With ωB97X-D3(BJ), we obtain for gaseous SiCl3(SH)⁻ (doublet, anion of: trichloro(sulfanyl)silane) a maximum Cl–Si–S valence angle of 108 °.